DD-RSH-CAM gives interstitial carbon in tetragonal ordered Mg0.5Zn0.5Se (P-4m2, #115) (an ordered alloy) (remark: this charge state isn't settled) a r_min(C–Se), charge state q = +3 of 1.89 Å, a r_min(C–Zn), charge state q = +1 of 1.92 Å, a r_min(C–Se), charge state q = 0 of 1.83 Å, a r_min(C–Se), charge state q = -1 of 1.91 Å and a r_min(C–Zn), charge state q = -2 of 1.93 Å.

HSE06 on r²SCAN geometries gives an H atom (neighbours In at 1.79 Å (which has 5 O), Zn at 1.96 Å (3 O); nearest O at 2.50 and 2.74 Å) at an O vacancy holding one H (charge 0; as H on metal; the missing O was bonded to 2 In and 1 Ga; nearest metals Ga at 1.9 Å, In at 2.3 Å, Zn at 2.7 Å, In at 2.7 Å and In at 3.6 Å) in a-InGaZnO4 (cooling rate 270 K/ps) (remark: a learned potential made the glass; it may ionize in a larger cell; this form is never the stable one in HSE06) an integrated s spin density within the atom's PAW sphere of 0.011 electrons.

r²SCAN+rVV10 gives gadolinium–silicon co-doped tetragonal HfO2 (P42/nmc), on 12.5% and 6.25% of cation sites respectively, with 3.12% of O sites vacant as compensation (stress-free, one quasi-random Hf26Gd4Si2O62 cell) (remark: this method missed its lab check; the polar phase is strongly distorted; the tetragonal cell is distorted, and is tetragonal only on average) a total energy relative to the ferroelectric orthorhombic phase (Pca21) of -66.7 meV per formula unit.

HSE06 on r²SCAN geometries gives In2O3 in the Ia-3 structure with 3.12% substitution of In by Sb (9.5×10²⁰ cm⁻³) (periodic array of neutral dopants, site beside 6 O, at the undoped r2SCAN lattice, site symmetry -3, no spin-orbit coupling) (remark: not checked against measurements; another form is close in energy, and other methods may prefer it) a penetration of the Fermi level into the conduction band of the impurity-free host with as many electrons in a uniform positive background of 1.783 eV.

r²SCAN predicts that a beryllium dopant on a molybdenum site in hexagonal MoP (P-6m2, #187) (remark: not checked against measurements) has a heat of solution of beryllium (references: bulk Be and bulk Mo) of 2.76 eV.

r²SCAN on HSE06 geometries gives the calcium–hydrogen complex (Ca_Al–H_i) in α-Al2O3 (R-3c, #167) (charge +1, spin 1/2, about C1 symmetry, nucleus: Ca with 7 O at 2.08 to 2.89 Å and 1 H at 2.15 Å, part of the defect, 3.99 Å from the atom with the most spin) a ⁴³Ca nuclear quadrupole coupling constant of -5.57 MHz and a Voronoi spin population of the atom of 0.017 electrons.

rev-vdW-DF2 gives the reaction Rh(C2H4)2(acac)* → Rh(C2H4)(acac)* + C2H4* on Rh(111) precovered with 11.4 Al per nm² (1.57 nm² cell, acac: acetylacetonate) (remark: the layer has a lower arrangement that the search missed; the barrier may be far too high, as the path may not begin at the reactant's lowest pose; the surface itself rearranges; the search may have missed a lower arrangement of the layer) a length of the breaking Rh-C bond in the transition state of 2.56 Å, a modulus of the imaginary harmonic frequency of the transition structure on a rigid slab of 133 cm^-1, a q_Bader(ads) at the TS of -4.06 e and a ΔE_ZPE‡ for the forward reaction of -0.02 eV.

DFT-LDA gives 1L GaInS3 (α-In2Se3 prototype, bottom→top S-Ga-S-In-S) (relaxed from a polar start, fourfold metal below and sixfold above) (remark: not checked against measurements) an a-axis lattice constant of 3.707 Å, a thickness t between the top and bottom planes of atoms of 6.05 Å, a height of the central anion above the average metal height of 0.274 Å, an out-of-plane polarization P_2D (positive upward) of -14.40 pC/m and a change in electrostatic potential from the vacuum below to the vacuum above of -1.626 V.

HSE06 ΔSCF on r²SCAN+rVV10 geometries predicts that a surface Hf atom (bonded to 6 O, and to N of the adsorbate; 1.8 Å below the adsorbate-free surface's top heavy atom; one of 2 alike) beside the adsorbed product of the step O-H* + Sn(NMe2)4 → O-Sn(NMe2)3* + HNMe2 on hydroxylated monoclinic HfO2 (-111) facet with 2.3 terminal OH and 2.3 μ-OH groups per nm² (coverage 0.76 per nm²) (remark: its lab check passed, but had no case like this; its calibration, in a metal, may not carry over; the product may have lower forms; less sure, as electrons probably drifted into a level that the hole pulls down; less sure for a transition metal in a compound) has a Hf 4f7/2 core-level binding energy (CLBE, from the surface's pre-adsorption vacuum level, aligned to one measured peak) of 21.41 eV.

PBE0-D3(BJ)//ωB97X-D3(BJ) gives the gas-phase dissociative electron attachment e⁻ + CoCp(CO)(CNMe) → Co(CO)(CNMe) + Cp⁻ (CNMe: methyl isocyanide) (remark: not checked against measurements) a reaction threshold energy from thermochemistry at 0 K of 1.44 eV.

r²SCAN predicts that interstitial Mo in Al7BN8 (Cm) (an ordered alloy) has a r_min(Mo–N), charge state q = +5 of 1.76 Å, a r_min(Mo–N), charge state q = +3 of 1.80 Å, a r_min(Mo–B), charge state q = +2 of 1.95 Å, a r_min(Mo–B), charge state q = +1 of 1.84 Å, a r_min(Mo–B), charge state q = 0 of 1.79 Å and a r_min(Mo–B), charge state q = -1 of 1.83 Å.

PBE0-D3(BJ)/SMD//B3LYP-D4 gives the wet-etch step in which aqueous OH⁻ breaks the Si-H bond of the silicon model cluster Si(SiH3)3-H (6 further explicit waters, etchant at 1 mol/L, associative path) (remark: this method missed its lab check; the change with temperature is unreliable) a log₁₀(k_TST/s⁻¹) per bond (80 °C, [etchant] = 1 M) of 0.0.

harmonic transition-state theory on r²SCAN+rVV10//rev-vdW-DF2 gives the reaction Ru(acac)2(CO)2* → Ru(acac)2(CO)* + CO* on Ru(10-15) precovered with 5.9 CO per nm² (1.69 nm² cell, acac: acetylacetonate) (remark: the same calculation in rev-vdW-DF2 missed its lab check on clean surfaces' barriers; any barrier to entering the layer is left out; may be too fast, as any rise to the separated fragments isn't counted) a log10 of the probability of reaction per impinging gas molecule at 300 °C, provided the layer does not block it of 0.0.

ωB97M-V/SMD//B3LYP-D4 predicts that the In(OH)2(H2O)-AsH2 + H2O2 reaction in water (In–As bond oxidation, cluster model of InAs) (1 further explicit water, etchant at 1 mol/L, multistep oxidation) (remark: this method missed its lab check; probably too high, as this functional overestimates saddles with a long O-O bond; includes the metal's uptake of water; the metal may hold too few waters) has a ΔG(TS1) relative to the separated reactants, As-O bond forming and O-O bond breaking, 25 °C of 118.7 kJ/mol.

LAK on r²SCAN geometries predicts that bulk InN (P63mc) in which carbon occupies 6.25% of the indium positions (impurity density 2.0×10²¹ cm⁻³) (periodic array of neutral dopants, at the undoped r2SCAN lattice, site symmetry m, no spin-orbit coupling) (remark: not checked against measurements; the host is distorted throughout the cell) has an energy of the lowest VBM-derived level in the doped crystal relative to the undoped VBM of -0.095 eV, a spectral weight of the lowest VBM-derived level of 13 %, an energy shift upon doping of the second-lowest component of the split valence band maximum of 0.034 eV and a spectral weight w of the second-lowest-lying state split from the VB edge of 44 %.

binary-encounter-Bethe (BEB) theory on G0W0 levels//ωB97X-D3(BJ) gives gaseous FeI2(CO)4 (name: tetracarbonyldiiodoiron) (remark: not checked against measurements) a maximum of the total ionization cross section σ_ion(E) for electron collisions of 25.2 Å² and a peak position of the electron-impact ionization cross section of 78 eV.